DFT results

According to DFT-LDA, AlIn2Ga3Sb6 (C222) (remark: doubtful: it includes the strain energy of another functional's geometry) has an energy of mixing from InGaSb2 and AlGaSb2 in the C222 structure of -6.193 meV/atom.